Simulation summary

An ultrathin sheet of Pb3CaI8 (in-plane ε_xx = ε_yy = +3%) was studied in PET-MAD-S 1.6 (machine-learned potential), where its lowest zone-centre optic mode frequency (negative when imaginary) equals 22.44 cm⁻¹.
AlScIn2O4 (space group P-3m1) was studied in r2SCAN, where its lowest zone-centre optic mode frequency (negative when imaginary) equals 44.59 cm⁻¹.
GaB5P3As3 (space group P3m1) was studied in PET-OMat-S (machine-learned potential), where its lowest zone-centre optic mode frequency (negative when imaginary) equals 59.53 cm⁻¹.
Ag5FBr4 (space group I4/mmm) was studied in GFN1-xTB (tight binding), where its lowest zone-centre optic mode frequency (negative when imaginary) equals -47.61 cm⁻¹.